DFT results

Q: What does r2SCAN+rVV10 give for ZIS (space group R3m)?
A: The conduction-band effective mass is 0.18 m_e.

Task: estimate the DFT-r2SCAN result for CaSnTeO₆ (space group P312).
Answer: conduction-band effective mass 0.44 m_e